Computed values

Formula  Space group  System  experimental value  Method  Remark  Result
Fe3Al  Fm-3m  -  ordered moment = 2.14 μB (ordered bcc, for Fe, Fe site with eight Fe neighbours)  WC  -  average band velocity magnitude at EF 2.344 10⁵ m/s; largest single-site spin moment (m_max) 2.309 Bohr magnetons
Pb6SSe3Te2  Pm  -  -  DFT (PBEsol)  -  theoretical E_gap 0.32 eV
Y3Sc2GaN6  P3m1  ε_biax = +1.6% in the (11-20) plane  -  DFT (PBEsol)  -  a-axis length 3.324 Å; lattice parameter c 16.13 Å; ρ_calc 5.566 g cm⁻³; avg. NN distance rNN 2.294 Å; min. N–1NN distance 2.171 Å; first-shell N bond distance (max.) 2.487 Å
Ba2FeMoSe6  I4/m  -  -  DFT (PBEsol)  doubtful  cell volume per atom 24.6 Å³ per atom
NbTa  P4/mmm  -  -  PW91  -  electronic DOS in a window of about ±0.2 eV centered on the Fermi energy 1.230 states/eV per atom
Sr2CP2Cl2  C2/m  -3% biaxial strain in the (001) plane, other dimensions held  -  PET-OMat-S+D3(BJ) (machine-learned potential)  -  total energy per atom referenced to zero strain 11.01 meV per atom; mean biaxial stress (tension positive) -2.372 GPa
tetragonal SrZrO3  I4/mcm  -3% uniaxial deformation along [110], cell otherwise fixed  -  DFT (PBE)  -  total energy per atom referenced to zero strain 10.94 meV per atom; uniaxial stress (tension positive) -8.479 GPa
SiGe  P63/mmc  -  -  DFT (PBE)  -  electronic DOS in a window of about ±0.2 eV centered on the Fermi energy 0.371 states/eV per atom; average band velocity magnitude at EF 11.13 10⁵ m/s; polycrystalline shear modulus in the Voigt-Reuss-Hill approximation 26.58 GPa; Young's modulus (Voigt–Reuss–Hill average) 70.94 GPa; ΔE (vs. Imm2 phase) 332.2 meV per atom; Poisson's ratio (Voigt–Reuss–Hill average) 0.335
MgSnN2  R3m  -  -  DFT (LDA)  -  lowest zone-center optical phonon frequency (negative if imaginary) 121.3 cm⁻¹
rutile CoF2  -  +1.6% biaxial (001) strain at constant perpendicular cell length  -  DFT (LDA)  -  theoretical E_gap 0.00 eV
spinel CdCr2O4  Fd-3m  ferromagnetic (001) sheets with alternating magnetization  -  DFT (PBEsol)  -  largest single-site spin moment (m_max) 2.740 Bohr magnetons; energy difference ΔE relative to the ferromagnetically initialised solution -12.88 meV per Cr atom
Co2Ag3Cu  P2/m  [100], [010] shear strain component = +0.75%  -  DFT (PBEsol)  -  net spin moment 0.56 μB/atom